## H-terminated Ge(111) with one H per top-layer Ge atom, etch step (*Ge)3GeBr + H2O(g) → (*Ge)2GeBr(OH) + *GeH (H2O breaking the Ge-Ge back bond), 1.25 nm² cell
transition-state theory on r2SCAN+rVV10 results
remark: this method missed its lab check on barriers
log10 of the rate of crossing the barrier in s⁻¹ (from the gas at 1 Torr, per free site, 25 °C): -30.6
log10 of the rate of crossing the barrier in s⁻¹ (from the gas at 1 Torr, per free site, 250 °C): -16.4
log10 of the rate of crossing the barrier in s⁻¹ (from the gas at 1 Torr, per free site, 600 °C): -8.8
log10 of the rate constant of crossing the barrier in s⁻¹ (from the adsorbed state, 25 °C): -24.8
log10 of the rate constant of crossing the barrier in s⁻¹ (from the adsorbed state, 250 °C): -9.6

## amorphous Ga-Zn oxide (Ga:Zn = 5:1), O atom (bonded to 2 Ga and 1 Zn; to 3 Ga and 1 Zn without the defect; 3.49 Å from the defect) at an O vacancy holding two H (charge +2; as one H on metal and a hydroxyl; the missing O was bonded to 3 Ga; nearest metals Ga at 1.9 Å, Ga at 2.0 Å, Ga at 2.1 Å, Zn at 3.0 Å and Ga at 3.1 Å)
r²SCAN results
remark: such values missed their lab check; a learned potential made the glass
quadrupole coupling C_Q of ¹⁷O: 3.28 MHz
field-gradient asymmetry η: 0.78